DFT results

compound	space group	system	theory	remark	principal component of A(¹⁷O) with the smallest absolute value [MHz]	intermediate-magnitude principal value of the ¹⁷O hyperfine tensor [MHz]	¹⁷O A-tensor eigenvalue of largest magnitude [MHz]	core-polarization contribution to the ¹⁷O isotropic hyperfine coupling constant [MHz]
ordered Hf$_{0.5}$Zr$_{0.5}$O$_{2}$	Pc	complex of a substitutional tungsten impurity at the hafnium site and a substitutional fluorine impurity at the oxygen site, polar orthorhombic phase, Hf and Zr in alternate (001) planes, charge +1, spin 1, on the O site with 2 Hf and 1 Zr at a mean 2.11 Å, about C1 symmetry, nucleus: O with 1 W at 2.06 Å, 1 Hf at 2.15 Å and 2 Zr at 2.18 to 2.29 Å, 2.06 Å from the atom with the most spin	DFT-HSE06	-	1.13	-4.54	5.70	1.50
A-La$_{2}$O$_{3}$	-	complex of interstitial oxygen and a substitutional silicon impurity at the lanthanum site, charge 0, spin 1/2, about C1 symmetry, nucleus: O with 4 La at 2.31 to 2.54 Å, part of the defect, 5.75 Å from the atom with the most spin	DFT-HSE06	this charge is never the stable one	0.05	0.08	-0.14	0.01
hafnon (HfSiO$_{4}$)	-	substitutional vanadium impurity at the hafnium site, charge -1, spin 1, about Cs symmetry, nucleus: O with 1 Si at 1.62 Å, 1 V at 2.01 Å and 1 Hf at 2.20 Å, 2.01 Å from the atom with the most spin	DFT-HSE06	-	3.94	5.97	7.01	0.60
ferroelectric orthorhombic HfO$_{2}$	-	complex of a substitutional zirconium impurity at the hafnium site and a substitutional scandium impurity at the hafnium site, charge 0, spin 1/2, about C1 symmetry, nucleus: O with 3 Hf at 2.04 to 2.16 Å, 2.74 Å from the atom with the most spin	DFT-HSE06	the electron may be partly the host's own	-0.35	-0.45	-14.9	3.82
MgO	Fm$\bar{3}$m	complex of a substitutional sodium impurity at the magnesium site and a substitutional nitrogen impurity at the oxygen site, charge -1, spin 1/2, about C4v symmetry, nucleus: O with 5 Mg at 2.00 to 2.09 Å and 1 Na at 2.22 Å, 3.11 Å from the atom with the most spin, mean of 4 alike	DFT-HSE06	-	-0.74	-0.75	-6.92	1.47
beta-Ga$_{2}$O$_{3}$	C2/m	complex of a substitutional lithium impurity at the gallium site and a substitutional fluorine impurity at the oxygen site, charge +1, spin 1, on the Ga site with 4 O at a mean 1.84 Å and the O site with 3 Ga at a mean 1.91 Å, about Cs symmetry, nucleus: O with 3 Ga at 1.85 to 2.00 Å, 2.48 Å from the atom with the most spin, mean of 2 alike	DFT-HSE06	-	-5.84	-5.95	-43.0	10.5
corundum (Al$_{2}$O$_{3}$)	-	complex of a substitutional zinc impurity at the aluminum site and a substitutional carbon impurity at the aluminum site, charge +1, spin 1/2, about C1 symmetry, nucleus: O with 4 Al at 1.84 to 1.98 Å, 2.63 Å from the atom with the most spin	DFT-HSE06	-	1.96	2.00	-9.54	2.84
anatase TiO$_{2}$	I4$_{1}$/amd	complex of the hydrogen interstitial and a substitutional aluminum impurity at the titanium site, charge +1, spin 1/2, about Cs symmetry, nucleus: O with 1 Al at 1.92 Å and 2 Ti at 2.08 to 2.35 Å, with the most spin	DFT-HSE06	a lower, rearranged state exists	76.8	78.5	-312	111